First-principles data

With DFT-PBEsol, we obtain for the band of the Si-O stretch of OH bonded to Si (mixed with the motion of the slab's own bonds; bend of OH bonded to Si; the higher in wavenumber of 2 such; one mode per cell) at the reacting site after the step O-H* + SiPh(OMe)3 → O-SiPh(OMe)2* + MeOH on OH-terminated α-cristobalite SiO₂(101) with 4.9 single Si-OH groups per nm² (computational cell 1.6 nm² in area) (remark: not checked against measurements; the product may have lower forms) an I_IR per cell (E ⊥ surface) of 12 km/mol.
Calculations on layered hexagonal (held flat) Al0.75Sc0.25N with Ga on 16.7% of the cation sites (clamped to the wurtzite phase's (0001) plane at 0% biaxial strain, one quasi-random Al28Sc12Ga8N48 cell) with HSE06 on r²SCAN+rVV10 geometries (remark: not checked against measurements) yield a valence-band edge referenced to that of the wurtzite film, with anion-site alignment of 1.36 eV and a bottom of the conduction band relative to that in the wurtzite film after aligning at the anion sites of -0.41 eV.
Calculations on an O atom (bonded to 4 Ga; 3.07 Å from the defect) at an O vacancy (charge 0; the missing O was bonded to 1 Ga and 2 Zn; nearest metals Ga at 1.4 Å, Zn at 1.6 Å, Zn at 2.2 Å, Ga at 3.1 Å and Ga at 3.5 Å) in amorphous Ga-Zn oxide (Ga:Zn = 1:1) with DFT-r2SCAN (remark: not checked against measurements; a learned potential made the glass; with the core hole its sign may differ) yield an initial-state chemical shift of the O 1s binding energy from its mean in the defect-free film of 0.29 eV and an initial-state O 1s core-level binding energy shift relative to the same atom in the defect-free structure of -0.22 eV.
Calculations on a free-standing (101) slab of polar orthorhombic (Pca21) HfO₂ with 8 cation layers (c-axis polarization, 1 HCl added to each side of the slab, in-plane cell area 36 Å²) with r²SCAN+rVV10 (remark: not checked against measurements; it may have no barrier to the lower form; only metastable) yield an effective coordination number (ECN) in cation layer 1, counting from the positively polarised face of 5.9, an effective coordination number (ECN) in cation layer 2, counting from the positively polarised face of 6.5, an effective coordination number (ECN) in cation layer 3, counting from the positively polarised face of 6.7, an effective coordination number (ECN) in cation layer 4, counting from the positively polarised face of 6.5, an effective coordination number (ECN) in cation layer 5, counting from the positively polarised face of 6.4 and an effective coordination number (ECN) in cation layer 6, counting from the positively polarised face of 6.5.
With DFT-r2SCAN, we obtain for an O atom (bonded to 3 In and 1 Ga; 2.97 Å from the defect) at interstitial H (charge -1; as H on metal; nearest metals Ga at 1.6 Å, Ga at 2.0 Å, Ga at 2.8 Å, In at 3.2 Å and In at 3.2 Å) in a-In-Ga-O (cation ratio In:Ga = 1:1) (remark: not checked against measurements; a learned potential made the glass; usually not the lowest form at this charge; without the cell's charged background, about 0.2 eV higher per unit of positive charge; with the core hole its sign may differ) an initial-state chemical shift of the O 1s binding energy from its mean in the defect-free film of -0.36 eV and an initial-state O 1s core-level binding energy shift relative to the same atom in the defect-free structure of -0.04 eV.
With LAK on r²SCAN geometries, we obtain for an O atom (bonded to 2 In and 2 Zn; 3.32 Å from the defect) at interstitial H (charge -1; as a hydroxyl; nearest metals Ga at 2.4 Å, Ga at 2.5 Å, Zn at 2.8 Å, Ga at 2.9 Å and Ga at 3.1 Å) in InGaZnO₄ in the amorphous phase (remark: such values missed their lab check; a learned potential made the glass; metals trap two of the electrons, and in HSE06 such forms are almost never as stable as charge +1) a ¹⁷O quadrupole coupling constant (C_Q) of 2.06 MHz.
Calculations on non-polar orthorhombic (Pbcn) HfO2 with La on 6.25% of the cation sites and Mo on 3.12% of the cation sites (stress-free, one quasi-random Hf29La2MoO64 cell) with DFT-r2SCAN (remark: not checked against measurements) yield a calculated E_gap (counting any defect levels) of 2.61 eV.
With RPBE on rescaled rev-vdW-DF2 geometries, we obtain for the δ-Ni₂Si(100) slab in which one Ni atom 3.8 Å below the Ni-terminated surface is replaced by O (oxygen atom shifts off its nominal site on relaxing, crystal axes b < a < c) (remark: the same calculation in rev-vdW-DF2 missed its lab check on pure metals; the clean slab may be magnetic) an O-for-Ni replacement energy (reservoirs: gaseous H₂O minus H₂, ferromagnetic bulk Ni) of 2.84 eV.
Calculations on the reaction O2* → 2 O* on Rh(111) precovered with 1.9 acac per nm² (1.57 nm² cell, acac: acetylacetonate) with harmonic transition-state theory on r²SCAN+rVV10//rev-vdW-DF2 (remark: the same calculation in rev-vdW-DF2 missed its lab check on clean surfaces' barriers; the slab's lower magnetic state isn't used) yield a log10 k_fwd (s⁻¹) at 200 °C of 11.4, a log10 k_fwd (s⁻¹) at 300 °C of 11.7, a log10 k_fwd (s⁻¹) at 400 °C of 11.9 and a base-10 logarithm of the per-site reverse rate constant in s⁻¹ at 300 °C and unit coverages of -11.7.
With harmonic transition-state theory on RPBE//rev-vdW-DF2, we obtain for the reaction SiH3Cl* → SiH2Cl* + H* on Si-terminated hexagonal MoSi2(10-11) (remark: the saddle is mainly another motion than the bond's breaking; further bonds break past the saddle) a log10 of the reactive uptake coefficient per gas-surface collision at T = 300 °C of -7.5.
With r²SCAN+rVV10//rev-vdW-DF2, we obtain for the reaction SiF₂I(a) → SiF₂(a) + I(a) on IrSi(011), Si termination, b < a < c axis convention (remark: the same calculation in rev-vdW-DF2 missed its lab check) an E_a from the adsorbed reactant of 0.03 eV.
With DFT-HSE06, we obtain for cadmium on the silicon site (Cd_Si) in β-Si₃N₄ [No. 176] (μ_tot(q = -1) = 1 μB, μ_tot(q = -2) = 0 μB) (remark: such values missed their lab check) a free-to-bound emission linewidth at 0 K (electron capture in charge state -1) of 0.60 eV and a 0 K emission peak width (FWHM) for capture of a VBM hole by the -2 charge state of 0.51 eV.
Calculations on an O atom (bonded to 4 Zn; 3.61 Å from the defect) at interstitial H (charge +1; as a hydroxyl; nearest metals Zn at 2.5 Å, Zn at 2.5 Å, Zn at 2.6 Å, Zn at 2.6 Å and Zn at 2.6 Å) in a-In-Zn-O (cation ratio In:Zn = 1:3) with DFT-r2SCAN (remark: such values missed their lab check; a learned potential made the glass; includes a lasting rearrangement of the glass) yield a ¹⁷O quadrupole coupling constant (C_Q) of -2.11 MHz and a quadrupole asymmetry parameter η of 0.43.
With harmonic transition-state theory on rev-vdW-DF2, we obtain for the reaction CH₃C(N)CH₂O* + O* → CH₃C(N)CHO* + OH* on the Cu(111) surface (remark: this method missed its lab check on barriers) a log₁₀(k_1/s⁻¹), forward step, per site with θ = 1 for each adsorbed reactant, T = 200 °C of 6.1, a log₁₀(k_1/s⁻¹), forward step, per site with θ = 1 for each adsorbed reactant, T = 300 °C of 7.2, a log₁₀(k_1/s⁻¹), forward step, per site with θ = 1 for each adsorbed reactant, T = 400 °C of 8.0 and a base-10 logarithm of the per-site reverse rate constant in s⁻¹ at 300 °C and unit coverages of 3.1.
With ωB97M-V/SMD//B3LYP-D4, we obtain for the aqueous cleavage of the Si-O bond of Si(OH)3-OSiH3 (a cluster model of SiO2) by acid hydrolysis with H3O⁺ (2 further explicit waters, etchant at 1 mol/L, associative path) (remark: this method missed its lab check; probably too high, as the hydronium must stay beside the bond) a Gibbs energy of activation at 25 °C taken as the largest increase from the reactants or any preceding minimum of 79.6 kJ/mol, a log₁₀(k_TST/s⁻¹) per bond (25 °C, [etchant] = 1 M) of -1.1 and a per-bond log_10(k_TST/L mol⁻¹ s⁻¹) at 25 °C in the dilute limit of -1.1.
With HSE06 on r²SCAN geometries, we obtain for the shifted (110) antiphase boundary in SiC [No. 216] (rigidly shifted along the boundary plane from the ideal structure, periodicity 30 Å) (remark: not checked against measurements) a calculated band gap of the unfaulted crystal of 2.227 eV.
With transition-state theory on r²SCAN+rVV10, we obtain for the reaction Ru(tmm)(CO)3 → Ru(tmm)(CO)2* + CO (Ru(tmm)(CO)3 = tricarbonyl(trimethylenemethane)ruthenium) at a full inhibitor layer of butylphosphonic acid (bound by BuPO3H2 + OH* → PC4H10O3* + H2O; 3.4 per nm²) on a-TiO₂ slab with 4.1 surface OH per nm² (1.46 nm² supercell, gas pressure 10 Pa) (remark: not checked against measurements; one patch of a glass that a learned potential made; with estimated vibrations) a log10 of the site-normalised net rate (s⁻¹) at 150 °C, parallel reactions not considered of -22.8, a log10 of the site-normalised net rate (s⁻¹) at 250 °C, parallel reactions not considered of -18.6 and a log10 of the site-normalised net rate (s⁻¹) at 350 °C, parallel reactions not considered of -15.8.
With PBEsol ΔSCF on r²SCAN+rVV10 geometries, we obtain for a Cl atom (bonded to B) of intact adsorbed BCl3 on pristine Ir(111) (at a coverage of 0.98/nm²) (remark: not checked against measurements; at best metastable, as a reacted form is lower) a Cl 2p3/2 BE shift (after adding the work function of the surface without adsorbates, reference: Cl attached to B in BCl₃ vapor) of -2.70 eV.
With PBEsol ΔSCF on HSE06 geometries, we obtain for an O atom (bonded to 2 Si at 1.62 Å with an angle of 132°; 3.2 Å from the defect's centre; 4.8 Å into the amorphous SiO2 from the interface) at interstitial H (charge -1; 3.8 Å into the amorphous SiO2 from the interface) in a stack of SiO2 on Si(001) (model 2) (remark: atoms' shifts narrowly missed their lab check; one small model of the interface) an oxygen 1s binding energy minus its average over the interior of the amorphous SiO₂ lacking the defect of -0.51 eV, an initial-state contribution to the O 1s core-level shift relative to the mean line position inside defect-free amorphous SiO₂ of -0.50 eV and a final-state term in ΔE_B(O 1s), taking the interior mean of the defect-free amorphous SiO₂ as zero of -0.01 eV.
Calculations on the isolated neutral Co–Ni diatomic system (CM-frame energies, classical scattering off the repulsive wall of the lowest electronic state found) with scalar-relativistic MP2 (remark: not checked against measurements; less sure, as one determinant describes the pair poorly; far from CCSD(T), as second order isn't enough) yield a diffusion cross-section Q⁽¹⁾ at E = 100 eV of 3.11 Å², a diffusion cross-section Q⁽¹⁾ at E = 300 eV of 1.96 Å², a diffusion cross-section Q⁽¹⁾ at E = 1000 eV of 1.06 Å² and a diffusion cross-section Q⁽¹⁾ at E = 3000 eV of 0.566 Å².
With DFT-r2SCAN, we obtain for W substituting for Al at the (112) antiphase boundary in RuAl [No. 221] (1/2[11-1] translation, with the structure then moved off ideal parallel to the fault plane) (remark: not checked against measurements; may be too low, as whole planes slid) an E_seg at the site nearest the fault plane, negative for binding of 0.474 eV and a segregation energy at the lowest-energy site near the fault (negative = bound) of 0.395 eV.
Calculations on the Si(NHSiH₃)₂(NH₂)-NH₂ + H₃O⁺ acid hydrolysis reaction in water (Si–N cleavage, silicon nitride cluster model) (associative pathway, 3 additional explicit waters, etchant concentration 1 mol/L) with r²SCAN-D4/SMD//B3LYP-D4 (remark: this method missed its lab check) yield a Gibbs free energy of the product complex relative to the separated reactants at 25 °C of -97.1 kJ/mol.
With PBE0-D3(BJ)//ωB97X-D3(BJ), we obtain for gaseous WO(NMe2)⁺ (singlet, cation of: (dimethylamido)oxotungsten) (remark: a ground state's spin is unsure) a relative electronic energy of the triplet (singlet = 0) of -0.11 eV.
With r²SCAN+rVV10, we obtain for perovskite SrTiO3 with 3 Zr for Ti in 8 formula units (one quasi-random cell, stress-free, space group P1, pseudocubic axes a ≤ b ≤ c) (remark: this method missed its lab check; the cell is polar, so this may be a frozen ferroelectric's response; omits the quantum motion that keeps real SrTiO3 non-polar) an a-axis soft-mode frequency of 91 cm⁻¹, a frequency of the soft mode polarized along b of 188 cm⁻¹, a soft-mode wavenumber along c of 196 cm⁻¹, a soft-mode fraction of the ionic dielectric constant along a of 0.11, a soft-mode fraction of the ionic dielectric constant along b of 0.14 and a soft-mode fraction of the ionic dielectric constant along c of 0.16.
Calculations on a Zn atom (with a share of the trapped electrons; neighbours O at 1.95 and 1.99 Å; nearest metal Zn at 2.39 Å; 1.36 Å from the defect) at an O vacancy (charge 0; the missing O was bonded to 4 Zn; nearest metals Zn at 1.4 Å, Zn at 1.9 Å, Zn at 1.9 Å, Ga at 3.3 Å and Zn at 3.5 Å) in a-Ga-Zn-O (cation ratio Ga:Zn = 1:5) with HSE06 ΔSCF on r²SCAN geometries (remark: not checked against measurements; a learned potential made the glass) yield a Zn 2p BE shift vs. mean Zn BE of the defect-free film of 0.67 eV.
With DFT-r2SCAN, we obtain for a vacancy on the tin sublattice (V_Sn) in α-SnO [No. 129] (charge -2, atom: Sn with 4 O at 2.12 to 2.33 Å, 3.5 Å from the defect) a ground-state partial charge on tin from Bader analysis of 1.32 e and a change in Sn Bader charge relative to the perfect crystal of 0.00 e.
With PBEsol on r²SCAN geometries, we obtain for molybdenum diffusion by exchange with a vacancy in Ru [No. 194] (substituting for Ru, as a complex with a vacant Ru site) (remark: the same calculation in r2SCAN missed its lab check on differences between solutes) a diffusion activation energy at the equilibrium vacancy concentration of 5.43 eV and an activation energy of diffusion at a fixed vacancy concentration of 2.38 eV.
With unimolecular rate theory on ωB97M(2)//PBE0-D3(BJ), we obtain for gaseous Al(CH3CH(CH3)O)(CH3)2 (10 Pa diluted in 100 Pa N₂) (remark: the same calculation in ωB97M-V missed its lab check on main-group rates) a lg(k/s⁻¹) at 100 °C, total for one-step unimolecular decomposition of -7.4, a lg(k/s⁻¹) at 200 °C, total for one-step unimolecular decomposition of -2.6, a lg(k/s⁻¹) at 300 °C, total for one-step unimolecular decomposition of 0.2, a lg(k/s⁻¹) at 400 °C, total for one-step unimolecular decomposition of 2.2 and a decomposition temperature at a total one-step unimolecular rate of 0.01 s⁻¹ of 220 °C.
Calculations on gaseous InMe2(OMe) (name: methoxodimethylindium) with binary-encounter-Bethe (BEB) theory on Hartree-Fock orbitals with an ωB97M-V threshold (remark: not checked against measurements) yield a σ_max (total electron-impact ionization) of 14.5 Å² and an incident electron energy at maximum ionization cross section of 79 eV.
With r²SCAN on r²SCAN+rVV10 geometries, we obtain for an O atom (bonded to C; O-C 1.15 Å) of intact adsorbed W(CO)6 on clean MgO(100) (at a coverage of 0.71/nm²) an initial-state Bader charge of O (no core hole) of -1.15 e, a final-state Bader charge of O, including the core-hole charge of -0.69 e and a Bader electron gain ΔN of the adsorbate in response to core ionization (overestimates the transferred charge) of 0.16.
Calculations on the isolated neutral C–Zn diatomic system (lowest state found, head-on (180° c.m. scattering), c.m. energies) with scalar-relativistic ωB97M-V (remark: not checked against measurements) yield a closest-approach distance at 1000 eV of 0.3534 angstrom and a closest-approach distance at 3000 eV of 0.2171 angstrom.
Calculations on an In atom (bonded to 5 O at 2.09 to 2.17 Å) in amorphous In-Ga oxide (In:Ga = 1:2) (defect-free, quenched sample 2) with HSE06 on r²SCAN geometries (remark: such values missed their lab check, which had only other elements; a learned potential made the glass) yield a ¹¹⁵In C_Q of 129 MHz.